Relaxed structures from a DFT study of SiH4 adsorbed on Si-terminated IrSi(011) (axes b < a < c) precovered with 5.1 F per nm²

They can include metastable forms and reference structures, such as a clean host or a free molecule. Learned potentials proposed many of the starting structures, and made any amorphous part.

A slab (F8H4Ir48Si49), relaxed in rev-vdW-DF2 with the first 48 atoms held:
109
Lattice="13.176 0 0 -5.5698 11.9409 0 0 0 25" pbc="T T F"
Si 6.923 2.416 6
Si -0.296 2.818 6
Si 2.237 5.401 6
Si 8.194 5.803 6
Si -2.449 8.386 6
Si 3.507 8.788 6
Si 6.04 11.371 6
Si -1.179 11.774 6
Ir 0.398 0.6 6.788
Ir 4.62 2.107 6.788
Ir 8.888 3.585 6.788
Ir -0.066 5.092 6.788
Ir 4.201 6.571 6.788
Ir 8.423 8.078 6.788
Ir -0.485 9.556 6.788
Ir 3.737 11.063 6.788
Ir 6.696 0.194 7.05
Ir 10.963 1.672 7.05
Ir 2.009 3.179 7.05
Ir 6.277 4.657 7.05
Ir -2.677 6.164 7.05
Ir 1.59 7.643 7.05
Ir 5.812 9.15 7.05
Ir -3.096 10.628 7.05
Si 2.703 0.961 7.837
Si 8.66 1.364 7.837
Si 11.193 3.947 7.837
Si 3.973 4.349 7.837
Si 6.506 6.932 7.837
Si -0.713 7.334 7.837
Si 1.82 9.917 7.837
Si 7.777 10.319 7.837
Si 12.434 0.724 8.916
Si 5.215 1.126 8.916
Si 7.747 3.709 8.916
Si 0.528 4.111 8.916
Si 3.061 6.694 8.916
Si 9.018 7.096 8.916
Si -1.625 9.68 8.916
Si 4.331 10.082 8.916
Ir 10.131 0.415 9.704
Ir 1.222 1.894 9.704
Ir 5.444 3.401 9.704
Ir 9.712 4.879 9.704
Ir 0.758 6.386 9.704
Ir 5.025 7.864 9.704
Ir -3.929 9.371 9.704
Ir 0.339 10.849 9.704
Ir 7.506 1.49 9.887
Ir -1.37 2.96 9.877
Ir 2.819 4.486 9.879
Ir 7.118 5.946 9.878
Ir -1.867 7.471 9.879
Ir 2.43 8.934 9.881
Ir 6.623 10.456 9.872
Ir -2.255 11.916 9.879
Si 3.503 2.269 10.704
Si 9.504 2.641 10.69
Si -1.178 5.252 10.7
Si 4.814 5.634 10.696
Si 7.309 8.241 10.697
Si 0.136 8.611 10.701
Si -4.557 11.599 10.7
Si 2.641 11.199 10.763
Si 0.128 2.09 11.93
Si 6.079 2.488 11.924
Si 8.617 5.082 11.926
Si 1.396 5.49 11.929
Si 3.919 8.095 11.928
Si -3.291 8.463 11.928
Si -0.757 11.049 11.918
Si 5.179 11.436 11.929
Ir 6.847 0.268 12.516
Ir 10.956 1.842 12.469
Ir 2.163 3.253 12.484
Ir 6.266 4.829 12.472
Ir -2.519 6.232 12.482
Ir 1.583 7.826 12.497
Ir 5.98 9.214 12.473
Ir -3.104 10.799 12.482
Ir 4.158 1.309 12.717
Ir 8.35 2.841 12.697
Ir -0.521 4.296 12.714
Ir 3.669 5.835 12.706
Ir 7.968 7.279 12.71
Ir -1.021 8.801 12.706
Ir 7.464 11.787 12.707
Ir 3.278 10.284 12.874
Si 9.056 0.674 13.603
Si 1.853 1 13.579
Si 4.36 3.611 13.576
Si 10.349 3.985 13.574
Si -0.328 6.589 13.586
Si 5.667 6.971 13.563
Si 8.168 9.577 13.585
Si 0.929 9.98 13.598
H 3.577 9.731 14.648
F 9.241 0.711 15.206
F 1.757 1.137 15.178
F 4.519 3.594 15.176
F 10.253 4.111 15.174
F -0.156 6.568 15.185
F 5.58 7.098 15.17
F 8.319 9.549 15.187
F 0.755 10.085 15.2
Si 3.774 9.534 16.189
H 3.292 8.152 16.44
H 5.234 9.706 16.397
H 2.959 10.567 16.866

A slab (F8H4Ir48Si49), relaxed in rev-vdW-DF2 with the first 48 atoms held:
109
Lattice="13.176 0 0 -5.5698 11.9409 0 0 0 25" pbc="T T F"
Si 6.923 2.416 6
Si -0.296 2.818 6
Si 2.237 5.401 6
Si 8.194 5.803 6
Si -2.449 8.386 6
Si 3.507 8.788 6
Si 6.04 11.371 6
Si -1.179 11.774 6
Ir 0.398 0.6 6.788
Ir 4.62 2.107 6.788
Ir 8.888 3.585 6.788
Ir -0.066 5.092 6.788
Ir 4.201 6.571 6.788
Ir 8.423 8.078 6.788
Ir -0.485 9.556 6.788
Ir 3.737 11.063 6.788
Ir 6.696 0.194 7.05
Ir 10.963 1.672 7.05
Ir 2.009 3.179 7.05
Ir 6.277 4.657 7.05
Ir -2.677 6.164 7.05
Ir 1.59 7.643 7.05
Ir 5.812 9.15 7.05
Ir -3.096 10.628 7.05
Si 2.703 0.961 7.837
Si 8.66 1.364 7.837
Si 11.193 3.947 7.837
Si 3.973 4.349 7.837
Si 6.506 6.932 7.837
Si -0.713 7.334 7.837
Si 1.82 9.917 7.837
Si 7.777 10.319 7.837
Si 12.434 0.724 8.916
Si 5.215 1.126 8.916
Si 7.747 3.709 8.916
Si 0.528 4.111 8.916
Si 3.061 6.694 8.916
Si 9.018 7.096 8.916
Si -1.625 9.68 8.916
Si 4.331 10.082 8.916
Ir 10.131 0.415 9.704
Ir 1.222 1.894 9.704
Ir 5.444 3.401 9.704
Ir 9.712 4.879 9.704
Ir 0.758 6.386 9.704
Ir 5.025 7.864 9.704
Ir -3.929 9.371 9.704
Ir 0.339 10.849 9.704
Ir 7.504 1.495 9.882
Ir -1.37 2.959 9.882
Ir 2.816 4.482 9.88
Ir 7.112 5.938 9.872
Ir -1.868 7.469 9.873
Ir 2.442 8.97 9.93
Ir 6.627 10.452 9.889
Ir -2.254 11.911 9.876
Si 3.504 2.264 10.7
Si 9.507 2.642 10.687
Si -1.18 5.254 10.693
Si 4.809 5.626 10.69
Si 7.331 8.227 10.669
Si 0.141 8.601 10.704
Si 2.626 11.231 10.734
Si -4.551 11.596 10.691
Si 0.109 2.065 11.929
Si 6.069 2.445 11.924
Si 8.599 5.06 11.925
Si 1.382 5.468 11.932
Si 3.852 8.038 11.889
Si -3.318 8.441 11.931
Si -0.767 11.017 11.921
Si 5.145 11.412 11.906
Ir 6.248 4.791 12.449
Ir 6.872 0.213 12.49
Ir 10.937 1.809 12.475
Ir 2.147 3.221 12.472
Ir -2.54 6.209 12.464
Ir 1.55 7.791 12.538
Ir 5.886 9.169 12.458
Ir -3.123 10.777 12.475
Ir 4.147 1.274 12.704
Ir 8.336 2.82 12.679
Ir -0.54 4.269 12.698
Ir 3.654 5.794 12.702
Ir 7.933 7.255 12.684
Ir -1.048 8.771 12.684
Ir 7.434 11.755 12.675
Ir 3.251 10.217 13.037
Si 9.048 0.666 13.62
Si 1.829 0.967 13.566
Si 4.348 3.57 13.568
Si 10.335 3.962 13.564
Si -0.362 6.557 13.592
Si 5.649 6.919 13.566
Si 8.113 9.548 13.561
Si 0.889 9.95 13.634
H 4.812 9.608 13.794
F 9.193 0.844 15.217
F 1.725 1.102 15.163
F 4.512 3.556 15.166
F 10.235 4.094 15.161
F -0.228 6.535 15.193
F 5.615 7.03 15.171
F 8.267 9.528 15.16
F 0.457 10.13 15.178
Si 3.543 9.797 15.517
H 3.287 8.346 15.732
H 4.941 10.127 15.916
H 2.592 10.633 16.284

A slab (F8H4Ir48Si49), relaxed in rev-vdW-DF2 with the first 48 atoms held:
109
Lattice="13.176 0 0 -5.5698 11.9409 0 0 0 25" pbc="T T F"
Si 6.923 2.416 6
Si -0.296 2.818 6
Si 2.237 5.401 6
Si 8.194 5.803 6
Si -2.449 8.386 6
Si 3.507 8.788 6
Si 6.04 11.371 6
Si -1.179 11.774 6
Ir 0.398 0.6 6.788
Ir 4.62 2.107 6.788
Ir 8.888 3.585 6.788
Ir -0.066 5.092 6.788
Ir 4.201 6.571 6.788
Ir 8.423 8.078 6.788
Ir -0.485 9.556 6.788
Ir 3.737 11.063 6.788
Ir 6.696 0.194 7.05
Ir 10.963 1.672 7.05
Ir 2.009 3.179 7.05
Ir 6.277 4.657 7.05
Ir -2.677 6.164 7.05
Ir 1.59 7.643 7.05
Ir 5.812 9.15 7.05
Ir -3.096 10.628 7.05
Si 2.703 0.961 7.837
Si 8.66 1.364 7.837
Si 11.193 3.947 7.837
Si 3.973 4.349 7.837
Si 6.506 6.932 7.837
Si -0.713 7.334 7.837
Si 1.82 9.917 7.837
Si 7.777 10.319 7.837
Si 12.434 0.724 8.916
Si 5.215 1.126 8.916
Si 7.747 3.709 8.916
Si 0.528 4.111 8.916
Si 3.061 6.694 8.916
Si 9.018 7.096 8.916
Si -1.625 9.68 8.916
Si 4.331 10.082 8.916
Ir 10.131 0.415 9.704
Ir 1.222 1.894 9.704
Ir 5.444 3.401 9.704
Ir 9.712 4.879 9.704
Ir 0.758 6.386 9.704
Ir 5.025 7.864 9.704
Ir -3.929 9.371 9.704
Ir 0.339 10.849 9.704
Ir 7.508 1.501 9.878
Ir -1.372 2.959 9.872
Ir 2.821 4.487 9.877
Ir 7.118 5.944 9.879
Ir -1.865 7.471 9.879
Ir 2.432 8.929 9.88
Ir 6.627 10.457 9.881
Ir -2.265 11.91 9.887
Si 3.504 2.267 10.69
Si 9.506 2.644 10.697
Si -1.18 5.251 10.7
Si 4.816 5.63 10.7
Si 7.305 8.241 10.7
Si 0.133 8.612 10.704
Si 2.629 11.222 10.695
Si -4.585 11.605 10.763
Si 0.127 2.066 11.929
Si 6.091 2.495 11.926
Si 8.62 5.073 11.927
Si 1.399 5.478 11.93
Si 3.944 8.064 11.929
Si -3.284 8.464 11.918
Si -0.756 11.04 11.924
Si 5.238 11.453 11.929
Ir 6.856 0.257 12.472
Ir 10.951 1.852 12.474
Ir 2.167 3.245 12.47
Ir 6.272 4.83 12.483
Ir -2.518 6.231 12.481
Ir 1.593 7.814 12.485
Ir 5.982 9.222 12.496
Ir -3.093 10.798 12.517
Ir 4.174 1.306 12.698
Ir 8.357 2.836 12.71
Ir -0.52 4.285 12.708
Ir 3.673 5.822 12.715
Ir 7.966 7.273 12.705
Ir -1.013 8.8 12.717
Ir 3.296 10.269 12.705
Ir 7.493 11.798 12.873
Si 9.051 0.62 13.563
Si 1.911 1.03 13.603
Si 4.365 3.601 13.575
Si 10.354 3.989 13.585
Si -0.319 6.58 13.579
Si 5.669 6.967 13.586
Si 8.209 9.54 13.597
Si 0.987 9.957 13.576
H 6.886 11.864 14.655
F 9.203 0.592 15.17
F 1.865 1.21 15.206
F 4.521 3.567 15.174
F 10.264 4.116 15.186
F -0.155 6.552 15.178
F 5.578 7.116 15.185
F 8.375 9.426 15.199
F 0.905 10.094 15.176
Si 6.597 11.9 16.195
H 11.682 1.342 16.441
H 5.563 10.855 16.402
H -5.302 11.598 16.879
